formula, symmetry, theory, density of states at the Fermi level [per eV per atom]
ZrNiGa2, I4mm, DFT-r2SCAN, 0.37
Sc3Ta2WC6, C2/m, DFT-r2SCAN, 0.19
Ni6Zn5Al, P2/m, DFT-r2SCAN, 0.29
LaPtGa2Si, I4mm, DFT-r2SCAN, 0.28
Gd6H2C3O, C2/m, DFT-r2SCAN, 0.20
Ba3In2Si3, Cmcm, DFT-r2SCAN, 0.21
Pd3RhTe6, R3, DFT-r2SCAN, 0.56
Ag5Au6Sn, Immm, DFT-r2SCAN, 0.28
Zr2CuAl, P4/mmm, DFT-r2SCAN, 0.55
CuNiMn4Se8, F-43m, DFT-r2SCAN, 0.48
ScPd6Al, P4/mmm, DFT-r2SCAN, 0.71
YMo6Se4S4, P1, DFT-r2SCAN, 0.50